Computed values

Al6WTi [#123] was studied in GGA-PBE, where its formation energy per atom equals -0.28 eV atom⁻¹. wurtzite aluminium phosphide [#186] was studied in GGA-PBEsol, where its formation energy per atom equals -0.58 eV atom⁻¹. Experimentally, AlP (zinc blende, F-43m) has a formation enthalpy of -167 kJ/mol, or -0.865 eV/atom (298 K). Ni3CoGe4 [#146] was studied in GGA-PBEsol, where its formation energy per atom equals -0.24 eV atom⁻¹. PdPtSbBi [#156] was studied in PET-OMAD-S (machine-learned potential), where its formation energy per atom equals -0.37 eV atom⁻¹. Within GGA-PBEsol, AuCoSn2 [Imm2] (remark: doubtful: it includes the strain energy of another functional's geometry) is found to have a formation energy per atom of -0.14 eV atom⁻¹. Within PET-OMAD-S (machine-learned potential), NaC8 [#70] is found to have a formation energy per atom of -0.03 eV atom⁻¹. CuCsI3 [#194] was studied in WC (remark: doubtful: it includes the strain energy of another functional's geometry), where its formation energy per atom equals -0.84 eV atom⁻¹. ordered CdS0.25Se0.5Te0.25 [#25] was studied in PW91, where its formation energy per atom equals -0.58 eV atom⁻¹. Within r²SCAN+D3(BJ), Hf2ZrSe4Te2 [P3m1] is found to have a formation energy per atom of -1.36 eV atom⁻¹. Within GGA-PBEsol, CsCl-type RhIn is found to have a formation energy per atom of -0.43 eV atom⁻¹. MoTiSi4 [#38] was studied in r²SCAN, where its formation energy per atom equals -0.29 eV atom⁻¹. Nb3Zr3C4 [#156] was studied in rev-vdW-DF2 (remark: doubtful: it includes the strain energy of another functional's geometry), where its formation energy per atom equals -0.58 eV atom⁻¹.